Computed values

compound, space group, case, functional, remark, result
TaAl3, "I4/mmm, #139", "off-stoichiometric, +0.2 at.% Ta, Strukturbericht D0_22", PBEsol + dilute-defect thermodynamics, the same calculation in r2SCAN missed its lab check on diffusion in compounds, "Q_eff for basal-plane diffusion via Al vacancies at 300 °C, E_f + Em 2.31 eV; Arrhenius activation energy of D⊥c for the Al antisite-vacancy pair at 300 °C, including defect formation and migration 10.12 eV; Arrhenius activation energy of D⊥c for the Ta antisite-vacancy pair at 300 °C, including defect formation and migration 2.41 eV; Q_eff (E_f + Em) for diffusion via Al interstitials, ⊥ c, 300 °C 5.50 eV; Q_eff (E_f + Em) for diffusion via Ta interstitials, ⊥ c, 300 °C 6.51 eV"
AlPt, "P213, #198", "off-stoichiometric, +0.2 at.% Al", RPBE + dilute-defect thermodynamics, the same calculation in r2SCAN missed its lab check on diffusion in compounds, "effective activation energy for Al vacancy-mediated diffusion at 300 °C (formation + migration) 3.53 eV; effective activation energy for Pt vacancy-mediated diffusion at 300 °C (formation + migration) 2.42 eV; Ea = E_f + Em for diffusion mediated by Al antisite-vacancy pairs at 300 °C, effective value 2.43 eV; Ea = E_f + Em for diffusion mediated by Pt antisite-vacancy pairs at 300 °C, effective value 6.98 eV; effective activation energy for diffusion via the Al interstitial at 300 °C (formation + migration) 3.64 eV; effective activation energy for diffusion via the Pt interstitial at 300 °C (formation + migration) 5.66 eV"
AlZr, "Cmcm, #63", "off-stoichiometric, +0.2 at.% Al", RPBE + dilute-defect thermodynamics, the same calculation in r2SCAN missed its lab check on diffusion in compounds; a lower path may exist, "Q_eff for Al vacancy-mediated diffusion, ∥ b, 300 °C (E_f + Em) 7.08 eV; Q_eff ∥ b (300 °C, Al antisite-vacancy pair, formation + migration) 3.67 eV; Q_eff ∥ b (300 °C, Zr antisite-vacancy pair, formation + migration) 6.80 eV; effective activation energy for divacancy-mediated diffusion along the b axis at 300 °C (formation + migration) 6.02 eV"
AlHf, "Cmcm, #63", "off-stoichiometric, +0.2 at.% Al", RPBE + dilute-defect thermodynamics, the same calculation in r2SCAN missed its lab check on diffusion in compounds, "total effective barrier to diffusion via V_Al in the a direction at 300 °C, formation and migration included 4.19 eV; total effective barrier to diffusion via V_Hf in the a direction at 300 °C, formation and migration included 3.73 eV; effective activation energy for diffusion along a via the Hf antisite-vacancy pair at 300 °C (formation + migration) 6.02 eV; Ea,eff(Al_i, ∥a, 300 °C), formation plus migration 2.70 eV; Ea,eff(Hf_i, ∥a, 300 °C), formation plus migration 5.78 eV"
Al3V, I4/mmm, "0.2 at.% excess Al, D022 structure", PBEsol + dilute-defect thermodynamics, the same calculation in r2SCAN missed its lab check on diffusion in compounds, "Ea,eff for V_Al-mediated diffusion along [001] at 300 °C (formation + migration) 3.35 eV; Q_eff ∥ c (300 °C, V antisite-vacancy pair, formation + migration) 6.20 eV"
ScAl3, "Pm-3m, #221", "off-stoichiometric, +0.2 at.% Al", PBEsol + dilute-defect thermodynamics, the same calculation in r2SCAN missed its lab check on diffusion in compounds, "effective activation energy for Al vacancy-mediated diffusion at 300 °C (formation + migration) 2.69 eV; Ea = E_f + Em for diffusion mediated by Al antisite-vacancy pairs at 300 °C, effective value 3.29 eV; Ea = E_f + Em for diffusion mediated by Sc antisite-vacancy pairs at 300 °C, effective value 6.08 eV; effective activation energy for diffusion via the Sc interstitial at 300 °C (formation + migration) 6.34 eV"
YAl3, "P63/mmc, #194", "off-stoichiometric, +0.2 at.% Y", PBEsol + dilute-defect thermodynamics, the same calculation in r2SCAN missed its lab check on diffusion in compounds, "Q_eff for basal-plane diffusion via Al vacancies at 300 °C, E_f + Em 2.82 eV; Arrhenius activation energy of D⊥c for the Al antisite-vacancy pair at 300 °C, including defect formation and migration 10.80 eV; Arrhenius activation energy of D⊥c for the Y antisite-vacancy pair at 300 °C, including defect formation and migration 2.33 eV; Q_eff (E_f + Em) for diffusion via Al interstitials, ⊥ c, 300 °C 3.92 eV"
Al3Pd2, "P-3m1, #164", "off-stoichiometric, +0.2 at.% Al", PBEsol + dilute-defect thermodynamics, the same calculation in r2SCAN missed its lab check on diffusion in compounds, "Ea,eff for V_Al-mediated diffusion along [001] at 300 °C (formation + migration) 3.34 eV; apparent activation energy for diffusion parallel to c by the Al interstitial mechanism at 300 °C, formation and migration energies combined 0.67 eV"